DFT results

[DFT-r2SCAN] CaPtZn₂Ga (space group Imm2): stiffness matrix element C44 = 21.6 GPa, stiffness matrix element C55 = 23.9 GPa, stiffness matrix element C66 = 26.2 GPa
[r2SCAN+rVV10] C₅H₅CdIN₆O (space group P2₁/c): ΔE_hull = 234 meV per atom, energy of cohesion = 4.58 eV atom⁻¹, ρ_calc = 2.52 g/cm^3, formation enthalpy with spin-orbit coupling = -0.122 eV atom⁻¹